First-principles data

| formula | symmetry | system | method | result | measured |
|---|---|---|---|---|---|
| He (helium) | Fm-3m, cubic | - | DFT (LDA) | calculated minimum vertical band gap 17.52 eV | - |
| C<sub>6</sub>H<sub>11</sub>NO<sub>2</sub> | Pna2<sub>1</sub>, orthorhombic | - | r2SCAN+D3(BJ) | effective mass of electrons 1.84 m₀ | - |
| BeHg<sub>6</sub>Te<sub>7</sub> | R3, rhombohedral | - | DFT-PBEsol | unit-cell parameter a 11.92 angstrom; c-axis length 11.04 angstrom; density 7.726 g/cm^3; avg. NN distance r<sub>NN</sub> 2.679 angstrom | - |
| BaCaPb | Pnma, orthorhombic | biaxially strained by -1.5% in the (100) plane | DFT-r2SCAN | atomic volume 38.1 Å^3/atom | - |
| orthorhombic tridymite (silicon dioxide) | C222<sub>1</sub>, orthorhombic | shear strain of +1.8% between the [001] and [100] directions | GLLB-SC | effective mass of electrons 0.60 m₀ | SiO2 (amorphous): electron mass = 0.5 m_e (film, tunnelling effective mass, thermally grown thin oxide, Fowler-Nordheim tunnelling) |
| CdAuP | P63/mmc | - | TM | atomic volume 19.0 Å^3/atom | - |
| CuRh5Al9 | R3 | at 6 GPa | DFT-r2SCAN | DOS within ~0.4 eV of E<sub>F</sub> 0.400 states/eV per atom | - |
| Gd<sub>4</sub>NiIn<sub>6</sub>Ga<sub>6</sub> | Im-3m, cubic | - | PBE+U | maximum local spin moment 6.950 μB | - |
| YSc<sub>4</sub>Ir<sub>5</sub> | P4/mmm, tetragonal | biaxially strained by +1.6% in the (001) plane | DFT-r2SCAN | density 11.60 g/cm^3; avg. NN distance r<sub>NN</sub> 2.811 angstrom | - |
| AgAuGa<sub>2</sub>Se<sub>8</sub> | P-1, triclinic | - | DFT-r2SCAN | calculated band gap 0.00 eV | - |
| Mo<sub>2</sub>ZnC | R-3m, rhombohedral | - | DFT-HSE06 | atomic volume 13.2 Å^3/atom | - |
| Ag<sub>2</sub>HgBr<sub>2</sub>I<sub>2</sub> | P1, triclinic | - | DFT-r2SCAN | directional harmonic mean hole mass ⟨1/m<sub>h</sub>*⟩⁻¹ 0.633 m₀; polycrystalline shear modulus in the Voigt-Reuss-Hill approximation 4.10 GPa; VRH Young's modulus 11.21 GPa; polycrystalline Poisson's ratio ν (Hill average) 0.368; longitudinal wave speed c<sub>L</sub> in a polycrystal 1.873 km/s | - |